compound & functional & result \\
\hline
I4/mmm RbAgO(100) on I-42d AgGaS2(103) & r2SCAN+rVV10 with HSE06 band edges & valence offset (film less substrate) 0.183 eV; conduction offset (film less substrate) 0.792 eV \\
film of Pmc2$_1$ InGaN$_2$ (100) [wurtzite (11-20)] on Fd$\bar{3}$m Si (110) & r2SCAN+rVV10 with HSE06 band edges & valence offset (film less substrate) -1.02 eV; conduction offset (film less substrate) -0.539 eV \\
film of Fd$\bar{3}$m ZnAl$_2$S$_4$ (110) on F$\bar{4}$3m GaAs (110) & r2SCAN+rVV10 with HSE06 band edges & valence offset (film less substrate) -1.79 eV; conduction offset (film less substrate) 0.319 eV \\
P-6m2 InSe(0001) on R-3c Al2O3(0001) & r2SCAN+rVV10 with HSE06 band edges & valence offset (film less substrate) 1.61 eV; conduction offset (film less substrate) -5.48 eV \\
film of Fm$\bar{3}$m Ba$_2$MgWO$_6$ (111) on Cmcm Ta$_3$N$_5$ (110) & r2SCAN+rVV10 with HSE06 band edges & valence offset (film less substrate) -1.71 eV; conduction offset (film less substrate) 0.339 eV \\
film of Fm$\bar{3}$m PbTe (110) on P2$_1$/c SrNb$_2$O$_6$ (010) & r2SCAN+rVV10 with HSE06 band edges & valence offset (film less substrate) 3.52 eV; conduction offset (film less substrate) -0.610 eV \\
film of C2/m HgCdO$_2$ (100) on P4/nmm SrHBr (001) & r2SCAN+rVV10 with HSE06 band edges & valence offset (film less substrate) 0.318 eV; conduction offset (film less substrate) -2.61 eV \\
film of P6$_3$/mmc WSe$_2$ (0001) on R$\bar{3}$m Ge$_4$As$_2$Te$_7$ (0001) & r2SCAN+rVV10 with HSE06 band edges & valence offset (film less substrate) -0.420 eV \\
film of Pa$\bar{3}$ PtAs$_2$ (100) on P6$_3$/mmc AgCoO$_2$ (10$\bar{1}$0) & r2SCAN+rVV10 with HSE06 band edges & valence offset (film less substrate) 1.12 eV; conduction offset (film less substrate) -0.958 eV \\
film of Pm$\bar{3}$m CsCl (110) on Cmcm AgCuS (010) & r2SCAN+rVV10 with HSE06 band edges & valence offset (film less substrate) -1.25 eV; conduction offset (film less substrate) 4.21 eV \\
film of R$\bar{3}$m RbLaO$_2$ (10$\bar{1}$4) on Pnma BaCl$_2$ (001) & r2SCAN+rVV10 with HSE06 band edges & valence offset (film less substrate) 1.52 eV; conduction offset (film less substrate) 0.0185 eV \\
film of Pnma BaSi$_2$O$_5$ (100) on Fd$\bar{3}$m Si (111) & r2SCAN+rVV10 with HSE06 band edges & valence offset (film less substrate) -0.924 eV; conduction offset (film less substrate) 4.64 eV \\